{"formula": "Co₃NiAl₄", "sg": "P4/mmm", "case": "Cu substituting for Co (CuCo) (site 2 of 2), 1 of 12 replaced", "xc": "DFT (LDA)", "electronic density of states near the Fermi level (within about 0.4 eV) [states/eV per atom]": 0.518, "maximum local spin moment [μ_B]": 0.001}
{"formula": "BaOsBiO₆", "sg": "P312", "case": "neutral O vacancy (VO), 27-atom simulation cell", "xc": "DFT-r2SCAN", "electronic density of states near the Fermi level (within about 0.4 eV) [states/eV per atom]": 0.184, "spin polarisation near the Fermi level [%]": 70.13, "net μ_spin per cell [μ_B]": 5}
{"formula": "TiPdNiGa", "sg": "F-43m", "case": "neutral Pd vacancy, 32-atom cell", "xc": "DFT-r2SCAN", "electronic density of states near the Fermi level (within about 0.4 eV) [states/eV per atom]": 0.738}
{"formula": "Mg2YPt9", "sg": "P4/mmm", "xc": "AM05", "electronic density of states near the Fermi level (within about 0.4 eV) [states/eV per atom]": 0.777}
{"formula": "Sc2ZrS3", "sg": "P63/mmc", "case": "Mo substituting for Zr, 1 in 6", "xc": "N12", "electronic density of states near the Fermi level (within about 0.4 eV) [states/eV per atom]": 0.517}
{"formula": "hexagonal ZrO", "sg": "P6̄2m", "case": "Re substituting for Zr (ReZr) (3-fold site), 1 of 18 replaced", "xc": "rMS-RPBEl", "electronic density of states near the Fermi level (within about 0.4 eV) [states/eV per atom]": 0.246}
{"formula": "BaOs₄Sb₁₂", "sg": "Im3̄", "case": "neutral Sb vacancy (VSb), 34-atom simulation cell", "xc": "DFT-r2SCAN", "electronic density of states near the Fermi level (within about 0.4 eV) [states/eV per atom]": 0.519}
{"formula": "YNiIn₂", "sg": "Cmcm", "xc": "DFT-r2SCAN", "electronic density of states near the Fermi level (within about 0.4 eV) [states/eV per atom]": 0.440, "isotropic shear modulus μ (Hill approximation) [GPa]": 46.06, "Hill-averaged Young's modulus [GPa]": 117.8, "Hill-averaged Poisson ratio": 0.279, "longitudinal sound speed in the polycrystalline material [km s⁻¹]": 4.446, "transverse wave speed cT in a polycrystalline solid [km s⁻¹]": 2.461}
{"formula": "MgRuO₄", "sg": "P2/c", "xc": "SOGGA", "electronic density of states near the Fermi level (within about 0.4 eV) [states/eV per atom]": 0.632}
{"formula": "FePt₃Ni₁₂", "sg": "Fmmm", "case": "Au substituting for Ni (AuNi) (next to 8 Ni and 4 Pt), 1 of 24 replaced", "xc": "DFT-r2SCAN", "electronic density of states near the Fermi level (within about 0.4 eV) [states/eV per atom]": 0.936, "spin polarisation near the Fermi level [%]": -66.85, "net μ_spin per cell [μ_B]": 26.57, "maximum local spin moment [μ_B]": 3.264}
{"formula": "Ge₃Sb₂Se₃Te₃", "sg": "Cm", "case": "In substituting for Ge (InGe) (site 2 of 3), 1 of 9 replaced", "xc": "DFT-HSE06", "electronic density of states near the Fermi level (within about 0.4 eV) [states/eV per atom]": 0.267}
{"formula": "Ca₃Ni₄Si₄N₃", "sg": "I4/mmm", "case": "Al substituting for Si (AlSi) (site 1 of 2), 25% Al-doped", "xc": "HSE03", "electronic density of states near the Fermi level (within about 0.4 eV) [states/eV per atom]": 0.183}
{"formula": "Sc₂InC", "sg": "R3̄m", "case": "Zn substituting for In (ZnIn), 1 of 7 replaced", "xc": "DFT-r2SCAN", "electronic density of states near the Fermi level (within about 0.4 eV) [states/eV per atom]": 0.462}
{"formula": "Ir3B2", "sg": "Fdd2", "xc": "MS0", "electronic density of states near the Fermi level (within about 0.4 eV) [states/eV per atom]": 0.569}
{"formula": "Cs₂AgPbCl₆", "sg": "I4/m", "case": "Br substituting for Cl (BrCl) (site 1 of 2), 1 of 18 replaced", "xc": "DFT-PBEsol", "electronic density of states near the Fermi level (within about 0.4 eV) [states/eV per atom]": 0.152}
{"formula": "MgPt6Bi", "sg": "P4/mmm", "case": "neutral Bi-on-Pt antisite (next to 4 Bi and 8 Pt), 32-atom cell", "xc": "DFT-HSE06", "electronic density of states near the Fermi level (within about 0.4 eV) [states/eV per atom]": 0.466}